Computed values

HSE06 hybrid DFT gives Sn₃GeO₄ (space group P1, triclinic) (remark: doubtful: it includes the strain energy of another functional's geometry) a ΔE_mix vs. Pca21 GeO and Pca21 SnO of -6.191 meV per atom.